DFT results

Q: What does r2SCAN give for F_O (site 3 of 3) in KFeTi2O6 [No. 15] (on 1 of 24 sublattice sites) (remark: not the ground state)?
A: The net spin moment of the cell is 19 μB and the largest spin moment on one atom is 3.783 μB.

Q: What does r2SCAN give for W substituting for Pt (site 3 of 3) in Pt3Al [P4/mbm] (1 in 24) (remark: doubtful: the cells may differ in a second way, such as a distortion that only some of them made, so their differences needn't come from the stated change)?
A: The density of states within about 0.4 eV of the Fermi level is 0.486 states/eV per atom.